Calculations on the gas-phase ion-pair formation e⁻ + AlCl3(thf) → AlCl2(thf)⁺ + Cl⁻ + e⁻ (thf: tetrahydrofuran) with r2SCAN-D4//ωB97X-D3(BJ) (remark: not checked against measurements) yield a minimum energy thermochemically required for the reaction at 0 K of 7.44 eV.
Calculations on the band of the O-H stretch of OH bonded to two Hf (one mode per cell) at the reacting site after the step OH* + CF3COOH → O2CCF3* + H2O on hydroxylated monoclinic HfO2(-111), with 2.3 terminal OH and 2.3 bridging OH per nm² (1.3 nm² cell) with rev-vdW-DF2 (remark: not checked against measurements; the product may have lower forms) yield a surface-normal component of the infrared intensity per cell of 22 km/mol.
With HSE06 band edges on the r2SCAN+rVV10 line-up, we obtain for a shorted capacitor of tetragonal (P4mm) PbZr0.5Ti0.5O3 (001) between SrO-ended SrRuO3(001) electrodes (17 cation planes thick, ending in (Zr,Ti)O2, ordered alloy, cubic perovskite SrRuO3 strained to fit the film, abrupt single-domain model) (remark: this method missed its lab check; sensitive to spin; a band edge is near the Fermi level in r2SCAN+rVV10, so carriers may spill into the film) an electron barrier Φ$_e$ at the interface with negative bound polarization charge of 2.50 eV, a conduction-band offset from the electrode Fermi level (P toward the interface) of 0.44 eV, a hole injection barrier at the electrode from which the polarization points away of 1.07 eV and a p-type Schottky barrier with polarisation pointing towards the interface of 3.13 eV.
With r2SCAN, we obtain for an O atom (neighbours Ga at 1.85 Å (which has 4 O), Zn at 2.01 Å (5 O), Zn at 2.04 Å (4 O), Zn at 2.07 Å (4 O); 2.53 Å from the defect) at interstitial H (charge 0; as H on metal; nearest metals Zn at 1.7 Å, Zn at 1.8 Å, Ga at 3.2 Å, Ga at 3.3 Å and Ga at 3.3 Å) in amorphous Ga-Zn-O with Ga:Zn = 1:1 (remark: a learned potential made the glass; the structure isn't a minimum in HSE06; this form is never the stable one in HSE06) an isotropic ¹⁷O hyperfine constant a$_{iso}$ of -32.9 MHz, a principal ¹⁷O hyperfine coupling constant of smallest magnitude of -12.3 MHz, a principal ¹⁷O hyperfine coupling constant of intermediate magnitude of -12.4 MHz and a principal value of A(¹⁷O) with the largest magnitude of -74.1 MHz.
With r2SCAN+rVV10, we obtain for initially bare α-quartz SiO2(0001), closed by siloxane bridges, after adsorbing 0.7 HCl per nm² (1.44 nm² cell) (remark: a rebuilt layer, which a real surface needn't reach; from a provisional projection) an average Cl–Si ICOHP of added Cl bonded to 1 Si of -8.52 eV and an ICOBI_avg (Cl–Si) for added Cl with 1 Cl–Si bonds of 0.94.
Calculations on the gas-phase EI fragmentation pathway GaBr$_3$(CO) + e⁻ → GaBr$_2$(CO) + Br⁺ + 2e⁻ with CCSD(T)//ωB97X-D3(BJ) (remark: not checked against measurements) yield a minimum energy thermochemically required for the reaction at 0 K of 15.31 eV.
With r2SCAN, we obtain for interstitial molecular O$_2$ in amorphous In-Ga-Zn-O with In:Ga:Zn of 1:3:2 (Fermi level at the conduction band minimum, against O2 gas) (remark: a learned potential made the glass; not checked against measurements, and a related check on crystals missed; without dispersion) a standard deviation of the energy of formation at charge 0 across sites neighbouring voids of 0.24 eV, a standard deviation of the energy of formation at charge -1 across sites neighbouring voids of 0.26 eV and a standard deviation of the energy of formation at charge -2 across sites neighbouring voids of 0.41 eV.
With rev-vdW-DF2, we obtain for Rh(CH$_3$C(O)CHC(CH$_2$)O)* → Rh* + CH$_3$C(O)CHC(CH$_2$)O* on Rh(111) (remark: this method puts whole depositions too far uphill) an energy change of the surface reaction, each species adsorbed on its own of 0.39 eV.
Calculations on YPd2Si2 (I4/mmm) with r2SCAN + SOC + Boltzmann transport (remark: the same calculation in r2SCAN missed its lab check) yield an electron mean free path in the a direction at 295 K, as the ρλ product over the electron-phonon resistivity of 7.10 nm, a phonon-limited electron mean free path at 295 K along the c axis, calculated as ρλ divided by the phonon-limited resistivity of 8.71 nm, an a-axis electron mean free path at 295 K (current-weighted average) of 8.18 nm and an electron mean free path along [001], weighted by contribution to the current, at 295 K of 9.40 nm.
With PBEsol, we obtain for BaRu$_2$Ge$_2$ (Fddd) (r2SCAN structure, axes a < b < c) a Sharvin conductance per unit area through the (111) plane of 0.156 ×10¹⁵ S/m².
Calculations on a gain peak (mostly the antisymmetric C-H stretch of CH3 bonded to C) in the infrared difference spectrum (after less before, reacting groups only, field normal to the surface, 20 cm-1 line width) of the step Si-H* + Hf(NEtMe)4 → Si-NEtMe* + HfH(NEtMe)3 on Si(100)-(2×1), with one H on each dimer atom (1.2 nm² cell) with r2SCAN+rVV10 (remark: not checked against measurements; this method's intensities are noisy on Si and Ge, and weak ones by twofold or more; the product may have lower forms) yield an integrated absorption intensity A gained per cell, as for one IR line of equal height of 13 km/mol.
Calculations on the etch step (*Si)2GeCl2 + H(g) → (*Si)GeHCl2 + *Si• (H• breaking the Ge-Si back bond, from the Ge side; once the site has reacted with 1 Cl2) on Si$_{0.5}$Ge$_{0.5}$(100)-(2×1) slab with every dimer atom bonded to a single Cl (at a site where one Ge atom starts bonded to Cl at 2.14, Cl at 2.24, Si at 2.37, Si at 2.46 Å, 1.22 nm² cell) with HSE06-D3(BJ)//r2SCAN+rVV10 (remark: not checked against measurements; includes the strain of a crowded layer; one random arrangement of the alloy) yield a reaction energy from the separated reactants to the product of -1.84 eV and a minimum ΔE$_{rxn}$ over the sites sampled (separated reactants → product) of -2.04 eV.
Calculations on the isolated neutral Co–Ta diatomic system (lowest electronic state found, spin-unrestricted) with scalar-relativistic r2SCAN yield a N$_α$ − N$_β$ at R = 1.6 Å of 2 and a N$_α$ − N$_β$ at R = 1.8 Å of 2.
Calculations on Sc-doped rutile TiO$_2$ with 2 Sc replacing Ti and 1 O vacancy per 12 formula units (lowest arrangement found, stress-free, space group Pm, the ideal rutile cell's axes a ≤ b) with LDA (remark: not checked against measurements; the rutile cell can't hold a distortion that may lower it; the cell is polar, so this may be a frozen ferroelectric's response; undoped rutile TiO2 comes out much too soft; includes local shifts around the defects) yield a polarization P from ionic displacements and formal charges of 5.9 μC cm⁻².
With DD-PBE0 on HSE06 geometries, we obtain for the Co$_{Ga}$ defect in β-Ga$_2$O$_3$ (charge +1, spin 1/2, on the Ga site with 6 O at a mean 2.00 Å, about Cs symmetry, nucleus: O with 1 Co at 1.87 Å and 2 Ga at 1.87 to 1.99 Å, 1.87 Å from the atom with the most spin, mean of 2 alike) an a$_{iso}$(¹⁷O) of -2.48 MHz, an A$_{dip}$(¹⁷O) (A∥ = A$_{iso}$ + 2A_dip) of 10.2 MHz and a Voronoi spin population of the atom of -0.027 electrons.
With transition-state theory on rev-vdW-DF2//r2SCAN+rVV10, we obtain for the reaction C4H9S* + H2O → BuSH + OH* at a full inhibitor layer of butanethiol (bound by BuSH → C4H9S* + ½ H2; 5.9 per nm²) on bare Mo(110) (1.54 nm² cell, gas at 10 Pa) (remark: r2SCAN+rVV10 missed its lab check on layers' densities and losses) an Arrhenius activation energy for desorption of the gaseous product at 250 °C of 1.09 eV and a log10(k$_{des}$/s⁻¹) of the gaseous product at 250 °C of 8.9.
With ωB97M-V with measured sublimation enthalpies, we obtain for the reaction Ru(MeCp)2(g) + 6 N2H4(g) → Ru(s) + 12 HCN(g) + 13 H2(g) (remark: this method missed its lab check) a ΔH$_{rxn}$(298 K) of 10.29 eV.
With RPBE//rev-vdW-DF2, we obtain for the reaction CHNH2* → CNH2* + H* on Si-terminated ZrSi2(021) (axes c < a < b) (remark: not checked against measurements) an energy change of the surface reaction, each species adsorbed on its own of 0.39 eV.
With HISS, we obtain for an O vacancy with added Se near the interface of amorphous SiO2 on amorphous InGaZnO4 (model 2) (1.2 Å into the amorphous InGaZnO4 from interface 1) (remark: one site in one model; a metastable level in HSE06; includes a wider rearrangement of the stack; the same calculation in HSE06 missed its lab check) a thermodynamic charge-state transition energy (+1/0) measured from the valence band top of amorphous InGaZnO$_4$ of 1.69 eV.
Calculations on a C atom (in C2H6Al; bonded to 3 H and Al; one of 2 alike) of reacted AlMe3 (split into C2H6Al (on F) and CH3 (on Al)) on amorphous Al2O3 with 7.2 F per nm² (coverage 0.90 per nm²) with HSE06 ΔSCF on r2SCAN+rVV10 geometries (remark: its lab check passed, but had no case like this; one small patch, and a learned potential made the glass; the surface is metastable, as it has a lower form; other products may be lower) yield a BE(C 1s) relative to E$_{vac}$ of the surface prior to adsorption (single-line experimental calibration) of 289.83 eV.
With r2SCAN, we obtain for charge-compensated Cd-doped tetragonal Hf$_{0.5}$Zr$_{0.5}$O$_2$ (P42/nmc) with Cd on 6.25% of cation sites and vacancies on 3.12% of O sites (stress-free, one quasi-random Hf15Zr15Cd2O62 cell) (remark: not checked against measurements; the tetragonal cell is distorted, and is tetragonal only on average) a smallest pseudocubic lattice constant of 5.112 Å, a length of the middle pseudocubic axis of 5.113 Å and a long-axis lattice parameter of the pseudocubic cell of 5.166 Å.
Calculations on a Pbcn ZrO$_2$ (111) slab in vacuum (5 cation layers) (indexed on a 5.0 × 5.6 × 5.2 Å cell, with 2 × (O replaced by NH) on each face per 48 Å² cell) with LDA on r2SCAN+rVV10 geometries (remark: not checked against measurements; the Pbcn crystal isn't quite a minimum; it may have no barrier to the lower form; sensitive to the arrangement of H; only metastable) yield a magnitude of the vacuum-level step across the film of 0.01 eV.
Calculations on an isolated slab with 8 metal-atom layers built from bulk ferroelectric Pca21 Hf$_{0.5}$Zr$_{0.5}$O$_2$ in the (011) orientation (polar axis c, Hf and Zr in alternate planes, with 3 H2O taken up on each face per 37 Å² cell) with r2SCAN+rVV10 (remark: not checked against measurements) yield an average bond length d$_{avg}$ of O coordinated to 3 metal atoms at the surface with positive polarization charge of 2.09 Å, an average net atomic charge (Bader) of oxygen with 3 cation neighbors at the polarization's positive face of -1.31 e, a mean bond distance to the cation for 1-coordinate OH on the positively polarised face of 2.11 Å, a ⟨q$_{Bader}$⟩ for OH coordinated by 1 cation on the positive polar face of -0.70 e, a mean metal–OH distance for OH bonded to 2 metal atoms at the positive polar face of 2.19 Å and a Bader charge averaged over OH species bonded to 2 cations at the surface with positive bound charge of -0.72 e.
Calculations on wurtzite GaN with Sr on 25% of the cation sites and Sn on 25% of the cation sites (stress-free, one quasi-random Ga24Sr12Sn12N48 cell) with r2SCAN+rVV10 (remark: not checked against measurements) yield an a-axis lattice constant of 3.466 Å and a c lattice parameter of 5.503 Å.